Simulation summary

We ran PBEsol on a CuInP2S6-type monolayer of CuInP2Se6 (at -1% biaxial strain, uniform polarization reversal at fixed lattice) (remark: not checked against measurements) and found that its switching barrier is 40.29 meV per 10-atom cell.